Computed values

Within AMSET without the carriers' screening of phonons (r²SCAN's bands fitted to HSE06's, with spin-orbit coupling), corundum-type In2O3 is found to have a μ_p at 600 K from AMSET of 1 cm2/V·s, a maximum p-type power factor at 600 K from AMSET of 8.1 μW/(cm K²), a Seebeck coefficient calculated with AMSET at 600 K and a hole concentration of 10¹⁹ cm⁻³ of 656 uV/K, a figure of merit zT at 600 K and optimal hole doping, using an assumed value of κ_l of 0.45, an AMSET hole mobility along the second-best axis at 600 K of 1 cm2/V·s and a Fröhlich scattering rate for holes in the pristine material at 600 K of 305.2 per ps.
Within AMSET without the carriers' screening of phonons (r²SCAN's bands fitted to HSE06's, with spin-orbit coupling), Ag4SiO4 (P42/n) is found to have a μ_p at 600 K from AMSET of 4 cm2/V·s, a maximum p-type power factor at 600 K from AMSET of 5.5 μW/(cm K²), a Seebeck coefficient calculated with AMSET at 600 K and a hole concentration of 10¹⁹ cm⁻³ of 464 uV/K, a figure of merit zT at 600 K and optimal hole doping, using an assumed value of κ_l of 0.28, an AMSET hole mobility along the second-best axis at 600 K of 5 cm2/V·s and a Fröhlich scattering rate for holes in the pristine material at 600 K of 288.3 per ps.